Simulation summary

LAK run on La_Hf in the TiN(001)/m-HfO2(010)/TiN(001) stack with 7.5 excess O per nm², in m-HfO2, 5.7 Å from the outermost atomic plane of the electrode at interface 1, coordinated by 7 O, 9.4×10¹³ cm⁻² (remark: one site in one model; not checked against measurements) finished: E_form at the electrode E_F vs. dhcp La and hcp Hf = 2.47 eV